First-principles data

DFT-r2SCAN gives a (001) slab of CuBiO3 in Pnma (outermost layer a half-occupied layer of Bi2Cu2, subsurface O, 2 O, 2 O, O, Bi2Cu2 and O) a filled surface-state position with respect to the VB maximum of 0.36 eV and a directionally averaged tensile surface stress of 0.0 N/m.
DFT-r2SCAN gives a (101) slab of KSrPO4 (potassium strontium phosphate) in Pnma (outermost layer 2 O, subsurface K) a filled surface-state position with respect to the VB maximum of 0.74 eV, an energy separation of unfilled surface states below the conduction-band bottom of 1.61 eV and a directionally averaged tensile surface stress of 0.6 N/m.
DFT-r2SCAN predicts that a (110) slab of spinel Sc2MnSe4 (outermost layer a half-occupied layer of Se, subsurface a half-occupied layer of Sc, a half-occupied layer of Se and MnScSe2) has a filled surface-state position with respect to the VB maximum of 0.43 eV and a directionally averaged tensile surface stress of -0.1 N/m.
r²SCAN+rVV10 gives a (001) slab of PdRb2Se2 in Immm (outermost layer Rb, subsurface PdSe2) a filled surface-state position with respect to the VB maximum of 0.16 eV and a directionally averaged tensile surface stress of 0.2 N/m.
DFT-r2SCAN gives a (010) slab of BaTi2O5 (barium dititanate) in C2/m (outermost layer BaTi2O5, subsurface BaTi2O5) a filled surface-state position with respect to the VB maximum of 0.35 eV and a directionally averaged tensile surface stress of 1.6 N/m.
DFT-r2SCAN gives a (31-42) slab of Sr3Y(BO3)3 (BOYS) in R-3 (outermost layer O, subsurface O, O and BO) a filled surface-state position with respect to the VB maximum of 1.65 eV, an energy separation of unfilled surface states below the conduction-band bottom of 1.24 eV and a directionally averaged tensile surface stress of 0.0 N/m.
DFT-r2SCAN predicts that a (100) slab of Bi2Ag4O5 in Pnna (outermost layer O, subsurface Ag) has a filled surface-state position with respect to the VB maximum of 0.63 eV and a directionally averaged tensile surface stress of 0.2 N/m.
r²SCAN+U predicts that a (100) slab of Rb2Ni(H2P2O7)2·2H2O in P-1 (outermost layer O, subsurface H) has a filled surface-state position with respect to the VB maximum of 0.19 eV and a directionally averaged tensile surface stress of 0.0 N/m.
r²SCAN+U predicts that a (010) slab of Ni2V2O7 (nickel pyrovanadate) in P21/c (outermost layer O (out of Ni2O5), subsurface V, O, Ni2O4 (out of Ni2O5) and O) has a filled surface-state position with respect to the VB maximum of 0.16 eV and a directionally averaged tensile surface stress of 0.6 N/m.
DFT-r2SCAN gives the (101) surface of CsSr2Nb3O10 in P4/mmm (ending in half a plane of O over O and Sr) a filled surface-state position with respect to the VB maximum of 0.14 eV and a directionally averaged tensile surface stress of 0.9 N/m.
DFT-r2SCAN predicts that a (311) slab of cubic double perovskite AlSr2SbO6 (outermost layer a half-occupied layer of Sb, subsurface SrO3) has a filled surface-state position with respect to the VB maximum of 0.57 eV and a directionally averaged tensile surface stress of 0.8 N/m.
DFT-r2SCAN predicts that a (112) slab of RuSrO4 in I41/a (outermost layer O, subsurface O) has a filled surface-state position with respect to the VB maximum of 0.16 eV and a directionally averaged tensile surface stress of 0.7 N/m.
r²SCAN+rVV10 predicts that the (010) surface of Ba2Ge2Te5 in Pna21 (ending in Te over GeTe, Te and Te) has a filled surface-state position with respect to the VB maximum of 0.23 eV and a directionally averaged tensile surface stress of 0.1 N/m.
r²SCAN+rVV10 gives the (310) surface of BaAl2Se4 in P4/nbm (ending in 0.5 Se (out of 2 Se) over half a plane of Ba, 0.5 Se (out of 2 Se), half a plane of Al, 1.5 Se (out of 2 Se), half a plane of Ba, 1.5 Se (out of 2 Se) and 2 Al) a filled surface-state position with respect to the VB maximum of 0.32 eV, an energy separation of unfilled surface states below the conduction-band bottom of 0.29 eV and a directionally averaged tensile surface stress of 0.3 N/m.
r²SCAN+rVV10 gives the (011) surface of BaLaAgSe3 in Cmcm (ending in Ag over Se) a filled surface-state position with respect to the VB maximum of 0.39 eV and a directionally averaged tensile surface stress of 0.8 N/m.
DFT-r2SCAN gives the (010) surface of Rb3NpO4(OH)2·H2O in P21/c (ending in OH over RbH) a filled surface-state position with respect to the VB maximum of 0.11 eV and a directionally averaged tensile surface stress of 0.2 N/m.